| formula | symmetry | functional | calculated E_g^dir [eV] | experimental value |
|---|---|---|---|---|
| Ba2SrUO6 | R-3 | HSE | 4.22 | - |
| chalcopyrite-type zinc tin antimonide | - | r²SCAN | 0.14 | band gap = 0.4 eV (chalcopyrite, 298 K) |
| KLiSiF6 | P312 | r2SCAN+rVV10 | 8.41 | - |
| monoclinic ScC2O3 | C2/m | HSE | 3.61 | - |
| PbPtF4 | I4/mcm | HSE | 3.72 | - |
| ThRu4P12 | Im-3 | r²SCAN | 0.51 | - |
| orthorhombic KBaScF6 | Imm2 | HSE | 8.17 | - |
| monoclinic RbTlCr2O8 | C2/m | HSE | 3.43 | - |
| vacancy-ordered double perovskite cesium hexabromotitanate | - | HSE | 2.74 | - |
| braggite (PdPt3S4) | - | HSE | 1.33 | - |
| rhombohedral thorium nitride iodide (ThNI) | R-3m | r2SCAN+rVV10 | 2.22 | - |
| tetragonal dimagnesium nickel tetrahydride (Mg2NiH4) | P4_12_12 | r²SCAN | 0.54 | Mg2NiH4 (low-temperature monoclinic, C2/c): band gap = 1.68 eV (powder, resistivity and reflection) |
| orthorhombic SrAuN | Pnma | HSE | 1.43 | - |
| monoclinic Ca3YBC5 | Pm | HSE | 1.32 | - |
| tetragonal TlAg2InTe4 | I-42m | HSE | 0.17 | - |
| trigonal Mg2Sb | P-3m1 | HSE | 1.15 | - |